At the r²SCAN level, As₂ZrO₅ (space group Cmc2₁) shows a formation energy from the elements of -2.10 eV atom⁻¹.
At the r²SCAN level, CdGaAsO (space group R3m) shows a formation energy from the elements of -0.85 eV atom⁻¹.
According to GGA-PBEsol, WCu (space group P4/mmm) has a formation energy from the elements of 0.35 eV atom⁻¹.
At the PET-OMAD-S (machine-learned potential) level, Y₂ScZn₃ (space group P4/mmm) shows a formation energy from the elements of -0.37 eV atom⁻¹.